Simulation summary

| formula | space group | system | theory | remark | result |
|---|---|---|---|---|---|
| diamond (C) | - | Co at a substitutional site (Co$_{\mathrm{C}}$), total spin moment of 0 μB in the +1 charge state and 1 μB in the 0 charge state | r²SCAN | - | mass-weighted displacement ΔQ between the charge states (+1/0) 0.94 amu^½ Å; largest displacement of an atom between the charge states (+1/0) 0.10 Å |
| orthorhombic MgZnO$_2$ | #26 | La-for-Zn substitution (La$_{\mathrm{Zn}}$), ordered alloy | r²SCAN | - | Bader charge of the La atom (defect charge +1) 2.04 e |
| cubic Al$_3$Sc | #221 | vacancy-assisted Hf migration, starting from Hf_Al + V_Al, lowest-energy pair with Hf moved to the Sc site | r²SCAN | this method missed its lab check; an upper bound | activation energy of diffusion at a fixed vacancy concentration 1.10 eV |
| Si(111)-F surface with 6.9 nm⁻² of additional adsorbed F on top of one F per top Si atom | - | reaction 1/2 F2(g) → F(surface), 1.15 nm^2 surface supercell | r2SCAN+rVV10 | this method missed its lab check on metals; a rebuilt layer, which a real surface needn't reach | mean reaction energy (from zero up to this coverage) -3.96 eV; mean reaction energy (from 5.2 per nm² up to this coverage) -4.07 eV |
| zinc-blende SiGe | F-43m | Ni on Si's site, an ordered alloy, charge -1, spin 1/2, about Cs symmetry, nucleus: Si with 4 Ge at 2.40 to 2.43 Å, 3.96 Å from the atom with the most spin, mean of 2 alike | HSE | not the lowest state that a search found; not HSE06's ground state; the isotropic part lacks core polarization | principal ²⁹Si hyperfine value (smallest in size) 5.12 MHz; principal ²⁹Si hyperfine value (middle in size) 5.28 MHz; principal ²⁹Si hyperfine value (largest in size) 10.4 MHz |
| reaction Ru(dmbd)(CO)3* → Ru(dmbd)(CO)2* + CO* on Al-terminated RuAl(100) precovered with 16.1 H per nm² | - | 1.61 nm² cell, dmbd: 2,3-dimethylbutadiene | harmonic transition-state theory on rev-vdW-DF2 | this method missed its lab check on clean surfaces' barriers; the barrier may be too high, as the path starts above the reactants' lowest state; the saddle has no imaginary mode on a rigid slab; may be too fast, as any rise to the separated fragments isn't counted | log10 of the forward rate constant in s⁻¹ (200 °C) 3.8; log10 of the forward rate constant in s⁻¹ (300 °C) 5.4; log10 of the forward rate constant in s⁻¹ (400 °C) 6.4; log10 of the reaction probability per collision from the gas (300 °C, if the layer doesn't block it) 0.0 |
| amorphous In-Ga-Zn-O (In:Ga:Zn = 2:1:3) | - | O atom (bonded to 3 In and 1 Zn; 2.74 Å from the defect) at an O vacancy holding one H (charge +1; as H on metal; the missing O was bonded to 2 In and 2 Zn; nearest metals Zn at 1.8 Å, In at 2.0 Å, In at 2.5 Å, Zn at 2.7 Å and In at 3.5 Å) | LAK on r2SCAN geometries | such values missed their lab check; a learned potential made the glass; the sign means little, as η is near 1 | quadrupole coupling C_Q of ¹⁷O -0.95 MHz |
| reaction Rh(CH2CHCHCH2)(Cp)* + O* → Rh(CH2CHCCH2)(Cp)* + OH* on Rh(211) precovered with 7.9 O per nm² | - | cell cross-section 1.78 nm^2 | optB88-vdW//rev-vdW-DF2 | the same calculation in rev-vdW-DF2 missed its lab check on clean surfaces' barriers; the layer rearranges into a higher form than its reference, and a lower one may exist; the barrier may be too high, as the path starts above the reactants' lowest state | activation barrier from the separately adsorbed reactants 1.76 eV |
| one HF molecule on a free-standing h-BN sheet one atomic layer thick with a hole made by removing one N atom and its three nearest neighbours, its 6 edge atoms each bearing a single H | - | - | r2SCAN+rVV10 | r2SCAN+rVV10 missed its lab check on the few such cases measured | energy relative to the free gas (at the transition state for passing through) 0.034 eV; adsorption energy (in its physisorption well, negative if bound) -0.400 eV; barrier to pass through the sheet from its physisorption well 0.44 eV |
| Si$_2$H$_6$ on Si-terminated tetragonal WSi$_2$(112) in the presence of preadsorbed fluorine (14.5 × 10¹⁴ atoms/cm²) | - | cell cross-section 1.24 nm^2 | rev-vdW-DF2 | this method missed its lab check on clean surfaces; the surface itself rearranges; the layer rearranges into a lower form than its reference; the layer has a lower arrangement that the search missed; may include a further rebuilding of the surface | adsorption energy (negative if bound) -0.31 eV; change in adsorption energy from the clean surface (positive if weaker) 0.08 eV |
| Al$_2$O$_3$ on the cation-terminated (001) face of In$_{0.5}$Ga$_{0.5}$As | - | added Cl atom (bonded to 1 Ga at 2.26 Å; 0.5 Å into the amorphous Al2O3 from the interface) at a Ga dangling bond (backed by two As and one O) with added Cl (charge 0; 0.1 Å into the In0.5Ga0.5As from the interface) in a stack | HSE06 ΔSCF | atoms' shifts narrowly missed their lab check; one small model of the interface; the alloy is an ordered stand-in | core-level Cl 2p3/2 binding energy (from the valence band maximum of In0.5Ga0.5As, calibrated to one measured line) 197.92 eV |
| InP | - | Rh-for-In substitution (Rh$_{\mathrm{In}}$), total spin moment of 2 μB in the 0 charge state and 3 μB in the -1 charge state | HSE | the spin is unsure; such values missed their lab check | relaxation energy (charge 0, from the geometry of charge -1) 0.19 eV; Huang Rhys factor (charge 0, from the geometry of charge -1) 12; effective phonon energy (charge 0, along the 0/-1 configuration coordinate) 15 meV; relaxation energy (charge -1, from the geometry of charge 0) 0.20 eV; Huang Rhys factor (charge -1, from the geometry of charge 0) 12; effective phonon energy (charge -1, along the 0/-1 configuration coordinate) 15 meV |
| O_i near the a-ZrO$_2$/a-Al$_2$O$_3$ interface | - | at a depth of 2.6 Å in amorphous Al$_2$O$_3$ from interface 2, bonded to 2 Al + 1 O for q = +2 and to 3 Al for q = -2 | HSE | one site in one model; the defect moves or rebonds away from this site; not converged with the cell's size; its depth differs with its charge; this method missed its lab check | transition level above valence band of amorphous ZrO2 (0/-2) 1.96 eV; transition level below conduction band of amorphous ZrO2 (0/-2) 3.10 eV; transition level above valence band of amorphous Al2O3 (0/-2) 1.66 eV; transition level below conduction band of amorphous Al2O3 (0/-2) 3.78 eV |
| Ga3≡N• dangling bond near the Al$_2$SiO$_5$/GaN(0001) interface | - | 1.1 Å into the GaN from interface 2, the N face, (000-1), of GaN against Al2SiO5, total charge +1, reaction: among the atoms of N-H + H on an anion, a step that breaks N-H and O-H and forms N-H and O-H | HSE | one path at one site in one model; not checked against measurements | energy of the final state relative to the neutral dangling bond alone, H2 in the gas and a hole at the valence edge of GaN -4.35 eV |
| the reaction Ru(acac)2(CO)2* → Ru(CH3C(O)CHC(CH2)O)(acac)(CO)2* + H* on Ru(0001) precovered with 5.0 O per nm² | - | 1.59 nm² cell, acac: acetylacetonate | RPBE//rev-vdW-DF2 | - | energy of the transition state less that on the clean surface, both relative to the gas 0.65 eV |
| first-formed intermediate of Si-Si bond scission in SiH(SiH$_3$)$_2$-SiH$_3$ (cluster model of silicon) by HF$_2$⁻ in aqueous solution | - | 1 further explicit water, etchant at 1 mol/L, associative path; at this point: adduct | B3LYP-D4/C-PCM | - | Si-Si distance (bond to the leaving group) 2.342 Å; Si-F distance (new bond) 1.937 Å; angle between the new bond and the bond to the leaving group 91 degrees |
| amorphous oxide of Ga and Zn in the atomic ratio 2:1 | - | Zn atom (bonded to 5 O at 1.99 to 2.20 Å), defect-free, melt-quenched sample 5 | r2SCAN with semicore states | such values missed their lab check; a learned potential made the glass | quadrupole coupling C_Q of ⁶⁷Zn -12.7 MHz |
| H$_3$PO$_4$-mediated hydrolytic scission of the Si–O bond in aqueous SiF$_3$-OZr(OH)$_3$ (a molecular model of zirconium silicate) | - | associative attack at 1 molar etchant, with 3 more water molecules included explicitly | ωB97M-V/C-PCM//B3LYP-D4 | this method missed its lab check; the change with temperature is unreliable; the metal has fewer neighbors than in many solids, so may react far more easily than its film; the metal may hold too few waters; forms with a further bridge, which can be much lower, were left out | log10 of the Eyring rate per bond in s⁻¹ (80 °C, 1 mol/L of etchant) 7.4; log10 of the Eyring rate per bond in s⁻¹ (160 °C, 1 mol/L of etchant) 8.4 |
| amorphous oxide of In and Zn in the atomic ratio 1:5 | - | O atom (neighbours Zn at 1.88 Å (which has 4 O), Zn at 1.94 Å (5 O), Zn at 1.98 Å (4 O), Zn at 2.01 Å (4 O)), melt-quench model no. 4, without defects, 1 eV smearing, energy calibration from the experimental ZnO peak position | r2SCAN with half a core hole | such values missed their lab check; a learned potential made the glass | onset of the O K-edge absorption (where the cross-section reaches 0.25 Mb) 531.87 eV; centroid of the O K-edge absorption (over 528 to 548 eV) 539.18 eV; peak energy of the O K-edge absorption (1st of 4 peaks) 533.6 eV; peak energy of the O K-edge absorption (2nd of 4 peaks) 538.3 eV; peak energy of the O K-edge absorption (3rd of 4 peaks) 540.1 eV; peak energy of the O K-edge absorption (4th of 4 peaks) 544.9 eV |
| ZnSe | - | Cu-for-Zn substitution (Cu$_{\mathrm{Zn}}$), total spin moment of 1 μB in the 0 charge state and 0 μB in the -1 charge state | HISS | from an extrapolated curve; such barriers missed their lab check, and real ones can be far lower | classical capture barrier from the configuration-coordinate curves (hole capture at charge -1) 0.34 eV |
| α-quartz GeO2 | P3121 | vacancy of O next to interstitial H, charge -1, atom: O with 1 H at 0.97 Å, 2 Ge at 2.01 to 2.02 Å and 2 O at 2.52 to 2.53 Å, part of the defect | r²SCAN | the vacancy's electrons may be shared out unevenly | Bader charge of O (ground state) -1.31 e; change in the Bader charge of O (from the perfect crystal) -0.05 e |
| reaction SiCH3* → CH3* + Si* on Si-terminated NiSi2(111) precovered with 5.2 CH3 per nm² | - | cell cross-section 1.15 nm^2 | harmonic transition-state theory on optB88-vdW//rev-vdW-DF2 | the same calculation in rev-vdW-DF2 missed its lab check on clean surfaces' barriers | log10 of the forward rate constant in s⁻¹ (200 °C) 1.9; log10 of the forward rate constant in s⁻¹ (300 °C) 3.8; log10 of the forward rate constant in s⁻¹ (400 °C) 5.2; log10 of the backward rate constant in s⁻¹ (300 °C, per site at unit coverages) 1.8 |
| Ge(111):H (1 H per top Ge) | - | etch step (*Ge)GeH2F + H2O(g) → *GeH + GeH2F(OH)(g) (H2O breaking the last Ge-Ge back bond), supercell cross-section 1.25 nm² | transition-state theory on HSE06-D3(BJ)//r2SCAN+rVV10 | r2SCAN+rVV10 missed its lab check on barriers | log10 of the rate of crossing the barrier in s⁻¹ (from the gas at 1 Torr, per free site, 25 °C) -20.0; log10 of the rate of crossing the barrier in s⁻¹ (from the gas at 1 Torr, per free site, 250 °C) -10.5; log10 of the rate of crossing the barrier in s⁻¹ (from the gas at 1 Torr, per free site, 600 °C) -5.3; log10 of the rate constant of crossing the barrier in s⁻¹ (from the adsorbed state, 25 °C) -13.6; log10 of the rate constant of crossing the barrier in s⁻¹ (from the adsorbed state, 250 °C) -2.5 |
| Si$_3$H$_8$* → SiH$_3$SiH$_2$* + SiH$_3$* on HfSi(210) (Si-term., b < c < a) | - | - | optB88-vdW//rev-vdW-DF2 | the same calculation in rev-vdW-DF2 missed its lab check | energy of the transition state relative to the gas-phase reactant -2.15 eV |
| Si3N4 on the polar faces of Al0.25Ga0.75N | - | Ga atom (bonded to 3 N at 1.95 to 2.07 Å and 1 Si at 2.40 Å; 1.8 Å from the defect's centre; 0.6 Å into the Al0.25Ga0.75N from the interface at the metal face (0001) of Al0.25Ga0.75N) at an N vacancy (charge -1; 1.2 Å into the amorphous Si3N4 from the interface at the metal face (0001) of Al0.25Ga0.75N) in a stack | r2SCAN ΔSCF on HSE06 geometries | atoms' shifts narrowly missed their lab check; one small model of the interface | core-level Ga 2p binding-energy shift (relative to the mean line inside the Al0.25Ga0.75N without the defect) -0.71 eV |
| C substituting for Si at the (111) twin boundary in MnP-type NiSi | - | 0.88 solute atoms per nm² | r2SCAN + Landauer transport | this method missed its lab check on pure metals' clean boundaries; may not be converged | specific resistance added to the clean boundary's 0.040 fΩ m²; specific resistance 1.60 fΩ m²; mean electron reflection probability 49.4 %; Landauer conductance per area 0.3095 ×10¹⁵ S/m² |
| a-Al$_2$O$_3$ with F coverage of 7.2 nm⁻² | - | C atom (bonded to O and 2 C; one of 2 alike) of intact adsorbed hexafluoroacetylacetone (enol), coverage = 0.90/nm2 | r2SCAN ΔSCF on r2SCAN+rVV10 geometries | not checked against measurements; one small patch, and a learned potential made the glass; the surface is metastable, as it has a lower form; less sure, as electrons probably drifted into a level that the hole pulls down | core-level C 1s binding-energy shift (relative to C bonded to O and 2 C in gaseous Hhfac, a mean over 2 such atoms) 0.11 eV; final-state (screening) part of the C 1s shift (relative to C bonded to O and 2 C in gaseous Hhfac, a mean over 2 such atoms) -1.16 eV |
| cubic BAs | F-43m | interstitial Co, charge +1, 2 unpaired electrons, no free-carrier scattering, 1e20 defects/cm³ | r2SCAN + T-matrix and Boltzmann transport | this method missed its lab check on dopants that give free carriers; leaves out scattering by the defect's spin or reorientation | reduction of the lattice thermal conductivity at 300 K 90 %; added thermal resistivity at 300 K 5.9 m K/kW |
| Ruddlesden-Popper Ba4Ti3O10 | - | (001) film at 0% biaxial strain, space group Fmm2, the ideal Ruddlesden-Popper cell's axes a ≤ b, single domain at 0 K and fixed strain | DFT-LDA | the same calculation in r2SCAN+rVV10 missed its lab check; the cell is polar, so this may be a frozen ferroelectric's response | lowest principal static permittivity 37.1; middle principal static permittivity 100; highest principal static permittivity 159 |
| HfZrO4 | Pc | Y on Zr's site next to Y on Zr's site, polar orthorhombic phase, Hf and Zr in alternate (001) planes, charge -1, spin 1/2, about C1 symmetry, nucleus: Y with 8 O at 2.15 to 3.05 Å, part of the defect, 2.4 Å from the atom with the most spin | HSE | this charge is never the stable one; the isotropic part lacks core polarization | isotropic ⁸⁹Y hyperfine coupling a 1.18 MHz; axial ⁸⁹Y hyperfine coupling b (A∥ = a + 2b) -0.59 MHz |
| interstitial Si near the interface of Si4O5N2 on Si(001) | - | 1.2 Å into the Si from interface 1, bonded to 1 N + 1 O + 1 Si at charge +2, bonded to 1 N + 3 Si at charge 0 | TASK | one site in one model; one charge is only metastable; the same calculation in HSE06 missed its lab check | transition level above valence band of Si (+2/+1) -0.02 eV |
| pristine Al(111) | - | O atom (in H2O; bonded to 2 H, and to Al of the surface) of reacted H2O2 (split into H2O (on Al) and O (on Al)), coverage = 0.91/nm2 | PBEsol ΔSCF on r2SCAN+rVV10 geometries | not checked against measurements; other products may be lower | core-level O 1s binding-energy shift (relative to O bonded to H and O in gaseous H2O2, after adding the adsorbate-free surface's work function) -2.32 eV |